Computed values

DFT-PBEsol gives a neutral missing magnesium atom (VMg) (13-fold site) in orthorhombic Mg5PtRh2 [Pbam, #55] (supercell size: 32 atoms, reference: pure elements) a formation energy of 2.4 eV. DFT-PBEsol gives a neutral Cu vacancy in AuAgCu2 [P4/mmm] (32-atom cell, from the pure elements) a formation energy of 0.7 eV. r²SCAN+D3(BJ)-ATM predicts that a neutral oxygen interstitial (O_{i}) in rhombohedral Ta2V3W [R-3m, #166] (supercell size: 24 atoms, reference: pure elements) has a formation energy of -2.2 eV. MS-B86bl gives a neutral missing strontium atom (VSr) (16-fold site) in monoclinic Ag2Au9Sr3 [C2/m, #12] (supercell size: 28 atoms, reference: pure elements) (remark: doubtful: it includes the strain energy of another functional's geometry) a formation energy of 3.6 eV. r²SCAN+SOC gives a neutral Ti interstitial in Ti5Mo3N4 [Pmm2] (24-atom cell, from the pure elements) (remark: doubtful: it includes the strain energy of another functional's geometry) a formation energy of 4.6 eV. MACE-MPA-0 (machine-learned potential) predicts that a neutral tellurium antisite on the tungsten site (TeW) (next to 6 Se) in trigonal Se3TaTeW [P3m1, #156] (supercell size: 36 atoms, reference: pure elements) (remark: doubtful: it includes the strain energy of another functional's geometry) has a formation energy of 3.8 eV. DFT-HSE06 gives a neutral scandium antisite on the yttrium site (ScY) (site 2 of 2) in monoclinic InN3ScY [C2, #5] (supercell size: 48 atoms, reference: pure elements) (remark: doubtful: it includes the strain energy of another functional's geometry) a formation energy of -0.3 eV. r²SCAN+D3(BJ) predicts that a neutral missing barium atom (VBa) (next to 4 Ba and 8 Sr) in monoclinic Ba5Mg2Sr5 [C2/m, #12] (supercell size: 36 atoms, reference: pure elements) has a formation energy of 1.1 eV. r²SCAN+rVV10 gives a neutral missing tantalum atom (Va_{Ta}) (next to 4 Ta and 12 V) in trigonal Ta3TiV8 [P3m1, #156] (supercell size: 36 atoms, reference: pure elements) a formation energy of 6.2 eV. r²SCAN+SOC gives a neutral missing platinum atom (VPt) in cubic InPtZr6 [Pm-3, #200] (supercell size: 32 atoms, reference: pure elements) (remark: doubtful: it includes the strain energy of another functional's geometry) a formation energy of 5.1 eV. DFT-PBEsol gives a neutral aluminum antisite on the lanthanum site (AlLa) (7-fold site) in orthorhombic AlLa2Si [Pmc21, #26] (supercell size: 32 atoms, reference: pure elements) a formation energy of 1.9 eV. DFT-r2SCAN predicts that a neutral silicon antisite on the rhodium site (SiRh) (5-fold site) in hexagonal Ge3Rh6SiSr [P-6m2, #187] (supercell size: 33 atoms, reference: pure elements) has a formation energy of 1.7 eV. PET-OMat-S+D3(BJ) (machine-learned potential) gives a neutral missing gallium atom (VGa) (site 6 of 7) in monoclinic As3Ga7P3Sb [Cm, #8] (supercell size: 42 atoms, reference: pure elements) a formation energy of 3.2 eV. DFT-HSE06 predicts that a neutral Sc vacancy (next to 2 Ge, 10 Sc and 3 Te) in Sc10Ge3Te3 [P-62m] (32-atom cell, from the pure elements) (remark: doubtful: it includes the strain energy of another functional's geometry) has a formation energy of 1.7 eV. DFT-PBEsol gives a neutral Si vacancy (site 2 of 7) in TiSi7C8 [Cm] (32-atom cell, from the pure elements) (remark: doubtful: the cell, or its vacuum, may be too small for this result) a formation energy of 5.5 eV. DFT-PBEsol gives a neutral copper interstitial (Cu_{i}) in monoclinic BaO6PbZr2 [Cm, #8] (supercell size: 30 atoms, reference: pure elements) a formation energy of 2.6 eV. LAK gives a neutral missing phosphorus atom (VP) (site 1 of 2) in trigonal AsB3P2 [P3m1, #156] (supercell size: 24 atoms, reference: pure elements) (remark: doubtful: it includes the strain energy of another functional's geometry) a formation energy of 4.9 eV. AM05 gives a neutral La-on-Cd antisite in CsLaCdTe3 [Cmcm] (36-atom cell, from the pure elements) (remark: doubtful: it includes the strain energy of another functional's geometry) a formation energy of -0.5 eV. r²SCAN+D4 predicts that the neutral selenium self-interstitial (Se_{i}) in tetragonal CdNa2Se4Si [I-42m, #121] (supercell size: 32 atoms, reference: pure elements) has a formation energy of 1.4 eV. DFT (LDA) predicts that a neutral missing oxygen atom (VO) (next to 3 Mg and 1 Zn) in hexagonal MgO2Zn [P63mc, #186] (supercell size: 32 atoms, reference: pure elements) (remark: doubtful: it includes the strain energy of another functional's geometry) has a formation energy of 6.0 eV. DFT-PBEsol predicts that a neutral Sb vacancy (4-fold site) in HfZr2Pt4Sb4 [I-42m] (33-atom cell, from the pure elements) has a formation energy of 4.2 eV. SevenNet-0 (machine-learned potential) predicts that a neutral Ir vacancy in LaIrCu [C2/m] (36-atom cell, from the pure elements) has a formation energy of 1.7 eV. DFT (LDA) predicts that a neutral aluminum antisite on the zirconium site (AlZr) in hexagonal Al6Sc2Zr [P6/mmm, #191] (supercell size: 54 atoms, reference: pure elements) (remark: doubtful: it includes the strain energy of another functional's geometry) has a formation energy of 1.6 eV. r²SCAN+SOC predicts that a neutral missing molybdenum atom (VMo) in tetragonal Cr4Mo [I4/m, #87] (25-atom supercell, Mo-rich conditions) (remark: doubtful: it includes the strain energy of another functional's geometry) has a formation energy of 3.2 eV.